Computed values

r2SCAN+U+rVV10 predicts that Rb2KCrI6 (R-3, No. 148) has an in-plane (ab) hole effective mass of 4.8 m0 and a hole effective mass along the c axis of 1.5 m0.

r²SCAN predicts that LuY7O12 (I212121, No. 24) has a mh* (∥ a) of 2.3 m0, an effective hole mass parallel to b of 7.9 m0 and a hole effective mass along the c axis of 9.1 m0.